Simulation summary

We ran r2SCAN on HSE06 geometries on La on Zr's site next to Nb on Zr's site in monoclinic ZrO2 (P21/c) (charge +1, spin 1/2, about C1 symmetry, nucleus: Zr with 7 O at 2.03 to 2.32 Å, 2.23 Å from the atom with the most spin) (remark: a lower, rearranged state exists; the isotropic part lacks core polarization; in a test radical the isotropic part was over 25% off the all-electron value) and found that its axial ⁹¹Zr hyperfine coupling b (A∥ = a + 2b) is -3.42 MHz. When the Y–H complex (Y_{Zr}–Hᵢ) in HfZrO₄ (#7) (polar orthorhombic phase, Hf and Zr in alternate (001) planes, charge -1, spin 1/2, about C1 symmetry, nucleus: Zr with 7 O at 2.05 to 2.25 Å, 3.53 Å from the atom with the most spin) is calculated with HSE06 (remark: hardly checked against measurements for such a metal; this charge is never the stable one; the orbital term is left out, and may be large; the isotropic part lacks core polarization), the axial ⁹¹Zr hyperfine coupling b (A∥ = a + 2b) is 0.99 MHz. We ran HSE06 on Zr on Al's site next to interstitial H in wurtzite AlN (P63mc) (charge +1, spin 1/2, about Cs symmetry, nucleus: Zr with 5 N at 2.04 to 2.90 Å and 1 H at 2.09 Å, part of the defect, 2.09 Å from the atom with the most spin) (remark: this charge is never the stable one; the isotropic part lacks core polarization) and found that its axial ⁹¹Zr hyperfine coupling b (A∥ = a + 2b) is -13.4 MHz. We ran HSE06 on an Al-on-Si substitution in zircon-type ZrSiO₄ (charge +1, spin 1, about C2 symmetry, nucleus: Zr with 8 O at 2.06 to 2.30 Å, 2.22 Å from the atom with the most spin, mean of 2 alike) (remark: a lower, rearranged state exists; the isotropic part lacks core polarization) and found that its axial ⁹¹Zr hyperfine coupling b (A∥ = a + 2b) is 0.24 MHz.